Crystal & Space group & Case & Theory & Remark & Result \\
\hline
lithium tin chloride LiSnCl3 & Pm, #6 & - & RS-DDH & - & computed bandgap 5.1 eV \\
Ta7Co & Im-3m & on the lattice of V7Co & r2SCAN-L & - & maximum local spin moment 0.001 μB \\
Ca2AuO2Cl & R-3m, #166 & - & LDA & - & C33 127.4 GPa; C44 17.68 GPa; polycrystalline Poisson's ratio ν (Hill average) 0.356; polycrystalline longitudinal sound velocity 4.435 km/s; polycrystalline shear wave velocity 2.096 km/s; Debye characteristic temperature from elastic data 269.6 K \\
silver copper gallium telluride AgCu2GaTe4 & I-42m, #121 & under biaxial strain of +1% in the (001) plane & r2SCAN & - & mean density of states in a window of roughly ±0.2 eV centred on EF 0.597 states/eV per atom; strain energy 0.720 meV/atom; mean biaxial stress (tension positive) 0.462 GPa \\
ordered Cd0.2Hg0.6Mg0.2Te & R3m, #160 & pressurized to 3 GPa & HSE06 & - & lattice parameter along the a axis 4.536 Å; c 55.27 Å; ρ 6.963 g/cm³; average nearest-neighbour interatomic distance 2.767 Å; shortest Hg–X distance (X in the first shell) 2.779 Å; first-shell Hg bond distance (max.) 2.788 Å \\
Cu6Sn & R-3m & +1.5% biaxial strain in the (10-10) plane & PBEsol & - & volume per atom 13 Å^3/atom \\
PbSrPBr & R3m, #160 & uniaxially strained by +0.5% along [1-100] & rev-vdW-DF2 & - & volume per atom 31 Å^3/atom \\
strontium platinum oxide SrPtO3 & P63/mmc, #194 & - & PBEsol & without LO-TO splitting & ω_max(Γ) 619 cm^-1 \\